HfO$_2$(001) (monoclinic, hydroxylated, bridging OH at 7.6 nm⁻²), surface Hf atom (bonded to 6 O, and to O of the adsorbate; 1.2 Å below the adsorbate-free surface's top heavy atom) beside intact adsorbed N2O, surface coverage 0.95 nm⁻²; HSE06 ΔSCF on r2SCAN+rVV10 geometries (remark: its lab check passed, but had no case like this; less sure for a transition metal in a compound); XPS chemical shift of Hf 4f7/2 from the substrate component: 0.08 eV